Simulation summary

With HSE06, we obtain for Cd6MgZnS6Se2 [Fmm2] an excess enthalpy over a mechanical mixture of Pmm2 Cd3ZnS3Se and Pmm2 Cd3MgS3Se of -0.245 meV atom⁻¹.